DFT-PBEsol run on CsCl-type RhIn finished: density of states N(E) averaged over approximately EF ± 0.4 eV = 0.503 states/eV per atom
DFT-PBEsol run on Sc₂Fe₃Ir (R-3m) finished: density of states N(E) averaged over approximately EF ± 0.4 eV = 0.911 states/eV per atom, spin polarization around the Fermi energy = -12.52 %, largest local spin magnetic moment μ_spin = 1.804 μ_B
DFT-HSE06 run on Fe₅B₂Si (I4/mcm), iron-site nickel (3-fold site), site fraction 1/20 finished: density of states N(E) averaged over approximately EF ± 0.4 eV = 0.288 states/eV per atom, spin polarization around the Fermi energy = -33.85 %, net magnetic moment of the simulation cell (spin only) = 47.98 μ_B, largest local spin magnetic moment μ_spin = 2.877 μ_B
DFT-PBEsol run on HfPt₆Ga (P4/mmm), neutral nitrogen interstitial defect, cell size N_atoms = 32 finished: density of states N(E) averaged over approximately EF ± 0.4 eV = 0.428 states/eV per atom
DFT-PBEsol run on Ti₂Ge (P31m), germanium-site zinc (site 1 of 2), site fraction 1/9 finished: density of states N(E) averaged over approximately EF ± 0.4 eV = 0.803 states/eV per atom
DFT-PBEsol run on Hf₂Cu₂Ga (P4/mbm), gallium-site germanium, site fraction 1/6 finished: density of states N(E) averaged over approximately EF ± 0.4 eV = 0.582 states/eV per atom
DFT-PBEsol run on Ca₂Mg₃La (P4/mmm), neutral magnesium-on-lanthanum antisite defect, cell size N_atoms = 72 finished: density of states N(E) averaged over approximately EF ± 0.4 eV = 0.921 states/eV per atom
HSE12s run on NbW₃Al₂N₆ (P1), neutral vacancy on the nitrogen sublattice (site 4 of 4), cell size N_atoms = 36 finished: density of states N(E) averaged over approximately EF ± 0.4 eV = 0.197 states/eV per atom
DFT-HSE06 run on Sr2IrPt3Al4 (C222), Ag substituting for Pt (4-fold site), 1 in 9 finished: density of states N(E) averaged over approximately EF ± 0.4 eV = 0.393 states/eV per atom
TPSS run on Co₃PdZr₂Si₄ (C222) finished: density of states N(E) averaged over approximately EF ± 0.4 eV = 0.596 states/eV per atom
DFT (LDA) run on VPt₃SSe₇ (Pm) finished: density of states N(E) averaged over approximately EF ± 0.4 eV = 0.367 states/eV per atom, spin polarization around the Fermi energy = 46.12 %, largest local spin magnetic moment μ_spin = 1.569 μ_B
DFT-PBEsol run on ordered Zr₀.₅Ti₀.₅Ge₂ (F222) finished: density of states N(E) averaged over approximately EF ± 0.4 eV = 0.364 states/eV per atom
DFT-r2SCAN run on Mg₄NiZn (Fmmm) finished: density of states N(E) averaged over approximately EF ± 0.4 eV = 0.388 states/eV per atom
DFT-PBEsol run on BaLa3Te4 (Cmmm) finished: density of states N(E) averaged over approximately EF ± 0.4 eV = 0.604 states/eV per atom
AM05 run on WC-type RuB finished: density of states N(E) averaged over approximately EF ± 0.4 eV = 0.308 states/eV per atom
HISS run on Ca₃Au₈Si₃ (P-1), neutral vacancy on the silicon sublattice (5-fold site), cell size N_atoms = 28 finished: density of states N(E) averaged over approximately EF ± 0.4 eV = 0.269 states/eV per atom
DFT-PBEsol run on BaNiSb (P2₁3) finished: density of states N(E) averaged over approximately EF ± 0.4 eV = 0.623 states/eV per atom
DFT (LDA) run on PuOsB₄ (Cmmm), osmium-site ruthenium, site fraction 1/4 (remark: not the ground state) finished: density of states N(E) averaged over approximately EF ± 0.4 eV = 0.899 states/eV per atom, spin polarization around the Fermi energy = 70.76 %, net magnetic moment of the simulation cell (spin only) = 17.9 μ_B, largest local spin magnetic moment μ_spin = 4.086 μ_B
DFT-HSE06 run on TaV₂Mn₃ (P4/mmm), neutral boron interstitial defect, cell size N_atoms = 24 finished: density of states N(E) averaged over approximately EF ± 0.4 eV = 0.261 states/eV per atom
DFT-PBEsol run on Zr5Ge4 (P63/mcm), Ti substituting for Zr (7-fold site), 1 in 20 finished: density of states N(E) averaged over approximately EF ± 0.4 eV = 0.531 states/eV per atom
DFT-HSE06 run on Cr3Si-type Nb₃Rh, niobium-site molybdenum, site fraction 1/24 finished: density of states N(E) averaged over approximately EF ± 0.4 eV = 0.584 states/eV per atom
DFT-PBEsol run on LaZrN₂ (R-3m), neutral carbon interstitial defect, cell size N_atoms = 28 finished: density of states N(E) averaged over approximately EF ± 0.4 eV = 0.249 states/eV per atom
DFT-PBEsol run on L12 CrPt3 (Pm-3m), Ru substituting for Cr, 1 in 8 (remark: doubtful) finished: density of states N(E) averaged over approximately EF ± 0.4 eV = 1.175 states/eV per atom, spin polarization around the Fermi energy = 41.53 %, net magnetic moment of the simulation cell (spin only) = 16.71 μ_B, largest local spin magnetic moment μ_spin = 2.717 μ_B
DFT-HSE06 run on VTe₅, tellurium-site phosphorus (6-fold site) in a sheet, site fraction 1/30 finished: density of states N(E) averaged over approximately EF ± 0.4 eV = 0.150 states/eV per atom, spin polarization around the Fermi energy = 19.69 %, net magnetic moment of the simulation cell (spin only) = 6.513 μ_B, largest local spin magnetic moment μ_spin = 1.801 μ_B
DFT-r2SCAN run on Zr₂VFe₃ (R-3m), iron-site platinum, site fraction 1/12 (remark: doubtful) finished: density of states N(E) averaged over approximately EF ± 0.4 eV = 0.888 states/eV per atom, spin polarization around the Fermi energy = -3.03 %, net magnetic moment of the simulation cell (spin only) = 11.99 μ_B, largest local spin magnetic moment μ_spin = 2.041 μ_B
DFT-PBEsol run on Sc₃Pd₂Al₂Ga₂ (Pm) finished: density of states N(E) averaged over approximately EF ± 0.4 eV = 0.569 states/eV per atom
DFT-PBEsol run on Ta5Nb2C7 (R-3m), V substituting for Ta (site 2 of 3), 6.67% V finished: density of states N(E) averaged over approximately EF ± 0.4 eV = 0.344 states/eV per atom
DFT-HSE06 run on Cu₃AsS₄ (P-43m), copper-site silicon, site fraction 1/12 (remark: doubtful: the result may owe much to the strain of another method's geometry) finished: density of states N(E) averaged over approximately EF ± 0.4 eV = 0.213 states/eV per atom
DFT-PBEsol run on MgMn₂Pd₅ (I4/mmm), neutral vacancy on the magnesium sublattice, cell size N_atoms = 32 finished: density of states N(E) averaged over approximately EF ± 0.4 eV = 0.605 states/eV per atom, net magnetic moment of the simulation cell (spin only) = 0.000 μ_B, largest local spin magnetic moment μ_spin = 3.752 μ_B
mBEEF run on Ag₃Al₄ (R3) finished: density of states N(E) averaged over approximately EF ± 0.4 eV = 0.315 states/eV per atom
DFT-r2SCAN run on Rh₂AsBi (P2₁/c), neutral vacancy on the arsenic sublattice, cell size N_atoms = 32 finished: density of states N(E) averaged over approximately EF ± 0.4 eV = 0.525 states/eV per atom
DFT (LDA) run on Ir₅Rh₃ (P4/mmm) finished: density of states N(E) averaged over approximately EF ± 0.4 eV = 1.114 states/eV per atom